Simulation summary

Crystal & Symmetry & Theory & Remark & Enthalpy of mixing ΔH_mix from the P4/mmm end members K2TaNbO6 and Na2TaNbO6 [meV/atom] \\
\hline
KNaTaNbO6 & Pmmm & MACE-MPA-0 (machine-learned potential) & doubtful: the cell and its end members may not have kept one structure & 1.512 \\